DFT results

We ran r2SCAN on the (11-20) CuYP surface [P-6m2] (5.8 Å thick) and found that its electronic DOS in a window of about ±0.2 eV centered on the Fermi energy is 0.430 states/eV per atom.
We ran vdW-DF-C09 on a neutral H interstitial in Nb2IrRh [P4/mmm] (32-atom cell, from the pure elements) (remark: doubtful: it includes the strain energy of another functional's geometry) and found that its ΔE<sub>f</sub> is -0.2 eV.
We ran mBEEF on the (100) surface of GaB2As2Sb [Imm2] (3.5 Å film) and found that its calculated minimum direct band gap is 1.648 eV.
We ran sX-LDA on the (100) surface of BaSrZnP2 [Cmc21] (6.4 Å film) and found that its calculated energy band gap is 1.2 eV.